Simulation summary

When Mg2La4HgSn [Pmmm, #47] is calculated with r2SCAN, the cell length a is 4.277 Å, the b is 7.440 Å, the c-axis length is 7.739 Å, the calculated density is 6.228 g/cm³, the mean nearest-neighbor separation is 3.405 Å and the mean interatomic distance between magnesium and its 14 nearest neighbouring atoms is 3.683 Å.

We ran HSE06 on gallium(III) telluride [I41md, #109] and found that its cell length a is 7.756 Å and its c-axis length is 12.00 Å.

When LaIrAl3 [I4mm, #107] is calculated with r2SCAN, the cell length a is 4.300 Å, the c-axis length is 10.91 Å, the calculated density is 6.787 g/cm³, the mean nearest-neighbor separation is 2.623 Å and the shortest interatomic contact is 2.460 Å.

When the point defect Cu_Pt (next to 4 Pd and 8 Pt) in MoPt6Pd [P4/mmm, #123] (1-in-24 replacement) is calculated with r2SCAN, the cell length a is 3.925 Å, the c-axis length is 7.833 Å, the mean distance between the dopant and its 12 nearest neighbours is 2.778 Å and the ΔV_atom/V_atom is -0.550 %.

In experiments on Cu2HgGeS4 (I-42m), a = 5.49, c = 10.55 Å (stannite, 300 K) and the density is 5.53 g/cm³ (stannite, 300 K, X-ray). When stannite-type Cu2HgGeS4 is calculated with r2SCAN, the cell length a is 5.509 Å, the c-axis length is 10.49 Å, the calculated density is 5.512 g/cm³, the mean nearest-neighbor separation is 2.304 Å and the mean interatomic distance between sulfur and its 4 nearest neighbouring atoms is 2.356 Å.

When CaGa2As2 [P63/mmc] is calculated with r2SCAN, the cell length a is 3.975 Å and the c-axis length is 16.72 Å.

We ran r2SCAN on the point defect In_Si (site 12 of 14) in GeSi7 [R3m, #160] (1-in-42 replacement) and found that its cell length a is 3.883 Å, its c-axis length is 76.03 Å, its mean distance between the dopant and its 4 nearest neighbours is 2.547 Å and its ΔV_atom/V_atom is 1.190 %.

When the point defect Cl_C in Nb2CN [P63/mmc, #194] (1-in-8 replacement) is calculated with r2SCAN, the cell length a is 3.154 Å, the c-axis length is 10.71 Å, the mean distance between the dopant and its 6 nearest neighbours is 2.518 Å and the ΔV_atom/V_atom is 2.804 %.

When MgAg4Al2 [R-3m, #166] is calculated with r2SCAN, the cell length a is 4.512 Å, the c-axis length is 21.04 Å, the calculated density is 6.847 g/cm³, the mean nearest-neighbor separation is 2.648 Å and the shortest interatomic contact is 2.622 Å.

When Zr6CO [R32, #155] is calculated with r2SCAN, the cell length a is 5.694 Å and the c-axis length is 31.76 Å.

We ran r2SCAN on the point defect Mg_Cd in chalcopyrite cadmium germanium arsenide [I-42d, #122] (1-in-8 replacement) and found that its cell length a is 5.987 Å, its c-axis length is 11.26 Å, its mean distance between the dopant and its 4 nearest neighbours is 2.612 Å and its ΔV_atom/V_atom is -0.341 %.

When the point defect Pb_Mg (site 2 of 3) in CaMg5Pt6 [Cmmm, #65] (1-in-15 replacement) is calculated with r2SCAN, the cell length a is 4.263 Å, the b is 12.80 Å, the c-axis length is 7.255 Å, the mean distance between the dopant and its 12 nearest neighbours is 2.948 Å and the ΔV_atom/V_atom is 1.383 %.

We ran PBEsol on Pd2Mn3Ni2 [Fmm2, #42] (remark: doubtful) and found that its cell length a is 3.748 Å, its b is 3.749 Å, its c-axis length is 24.54 Å, its calculated density is 9.538 g/cm³, its mean nearest-neighbor separation is 2.501 Å and its mean interatomic distance between manganese and its 12 nearest neighbouring atoms is 2.591 Å.

When Ti3Co [C2/m, #12] is calculated with r2SCAN, the cell length a is 5.338 Å, the b is 8.822 Å, the c-axis length is 3.071 Å, the calculated density is 5.681 g/cm³, the mean nearest-neighbor separation is 2.557 Å and the mean interatomic distance between cobalt and its 8 nearest neighbouring atoms is 2.595 Å.

We ran r2SCAN on YSc2Al [P4/mmm, #123] and found that its cell length a is 4.542 Å and its c-axis length is 4.574 Å.

When the point defect Zn_Pd in delta-Pd2Al3 [P-3m1, #164] (1-in-18 replacement) is calculated with r2SCAN, the cell length a is 4.228 Å, the c-axis length is 5.146 Å, the mean distance between the dopant and its 11 nearest neighbours is 2.714 Å and the ΔV_atom/V_atom is 0.184 %.

We ran PBEsol on a thin film exposing the (100) face of Zr2Co2Sn (around 11 Å in thickness, indices relative to the ordered structure's axes) and found that its cell length a is 3.268 Å, its b is 7.081 Å, its mean nearest-neighbor separation is 2.575 Å and its thickness excluding van der Waals radii is 9.105 Å.

When TiMoTe4 [P-3m1, #164] is calculated with r2SCAN+rVV10, the cell length a is 3.643 Å and the c-axis length is 28.07 Å.

When Ga substituting for Si in Fe6AlSi [P4/mmm] (1 in 4) is calculated with r2SCAN, the cell length a is 3.619 Å, the c-axis length is 7.239 Å, the mean distance between the dopant and its 12 nearest neighbours is 2.562 Å and the ΔV_atom/V_atom is 0.509 %.

We ran r2SCAN on CoSi4 [P3121, #152] and found that its cell length a is 5.713 Å and its c-axis length is 7.242 Å.

When In3SeF7 [P3m1, #156] is calculated with rev-vdW-DF2, the cell length a is 6.885 Å, the c-axis length is 5.578 Å, the calculated density is 4.035 g/cm³, the mean nearest-neighbor separation is 2.190 Å and the mean interatomic distance between selenium and its 3 nearest neighbouring atoms is 2.612 Å.

We ran r2SCAN on the point defect Li_In in chalcopyrite copper indium sulfide (12.5% Li-doped) and found that its cell length a is 5.489 Å, its c-axis length is 11.10 Å, its mean distance between the dopant and its 4 nearest neighbours is 2.410 Å and its ΔV_atom/V_atom is -1.476 %.

When the point defect Ru_Mg (site 1 of 2) in β-magnesium molybdate [C2/m, #12] (1-in-4 replacement) is calculated with r2SCAN, the cell length a is 10.21 Å, the b is 9.230 Å, the c-axis length is 7.082 Å, the mean distance between the dopant and its 6 nearest neighbours is 2.069 Å and the ΔV_atom/V_atom is -0.833 %.

When the point defect Hf_Sr in Ba3Sr2In4 [P-3m1, #164] (1-in-8 replacement) is calculated with r2SCAN, the cell length a is 5.881 Å, the c-axis length is 11.15 Å, the mean distance between the dopant and its 14 nearest neighbours is 3.665 Å and the ΔV_atom/V_atom is -2.497 %.

When Se substituting for Te in TiSnTe4 [I-4] (1 in 32) is calculated with HSE06, the cell length a is 6.338 Å, the c-axis length is 11.31 Å, the mean distance between the dopant and its 2 nearest neighbours is 2.481 Å and the ΔV_atom/V_atom is -0.245 %.

We ran r2SCAN on RuPdZnGa [F-43m, #216] and found that its cell length a is 6.020 Å.

We ran r2SCAN on Mg2AgInS4 [I-42m, #121] and found that its cell length a is 5.798 Å and its c-axis length is 11.24 Å.

When Ge substituting for As (site 3 of 5) in Mo4P3As5 [Cm] (1 in 15) is calculated with r2SCAN, the cell length a is 8.871 Å, the b is 3.262 Å, the c-axis length is 13.39 Å, the mean distance between the dopant and its 6 nearest neighbours is 2.579 Å and the ΔV_atom/V_atom is -0.086 %.

When Mn substituting for Mo (site 6 of 7) in Nb3Mo13 [Amm2] (1 in 26) is calculated with r2SCAN, the cell length a is 8.948 Å, the b is 6.347 Å, the c-axis length is 8.950 Å, the mean distance between the dopant and its 8 nearest neighbours is 2.714 Å and the ΔV_atom/V_atom is -0.866 %.

We ran r2SCAN on Ga4AlP4Sb [Cm, #8] and found that its cell length a is 13.10 Å, its b is 3.952 Å and its c-axis length is 9.691 Å.

When the point defect Ga_Mo in molybdenum mononitride [P3m1, #156] (1-in-18 replacement) is calculated with r2SCAN, the cell length a is 2.862 Å, the c-axis length is 2.842 Å, the mean distance between the dopant and its 6 nearest neighbours is 2.214 Å and the ΔV_atom/V_atom is 0.043 %.

We ran r2SCAN on the point defect Rh_Si in chalcopyrite magnesium silicon phosphide [I-42d, #122] (1-in-10 replacement) and found that its cell length a is 5.723 Å, its c-axis length is 10.17 Å, its mean distance between the dopant and its 4 nearest neighbours is 2.268 Å and its ΔV_atom/V_atom is 0.180 %.